First-principles data

## Ni2Al3 intermetallic (#164), vacancy-assisted K migration, replacing nickel, with a nickel-site vacancy as its partner
r²SCAN results
magnetic moment of K at the transition state: 0 Bohr magnetons
relaxation volume at the saddle point: 16.7 Å³
d_min(K-Al) at the TS: 2.71 Å
d_min(K-Ni) at the TS: 2.82 Å